1. Zn2STe in R3m: r2SCAN meta-GGA atomic volume 24 Å3/atom
2. AgNiIn2Bi2 in F222: HSE06 hybrid DFT atomic volume 23 Å3/atom
3. orthorhombic C<sub>3</sub>GeNb<sub>3</sub>Sn in Amm2: HISS atomic volume 17 Å3/atom
4. orthorhombic Mg<sub>3</sub>O<sub>2</sub>Se in Cmc2<sub>1</sub>: PET-OMAD-S+D3(BJ) (machine-learned potential) atomic volume 15 Å3/atom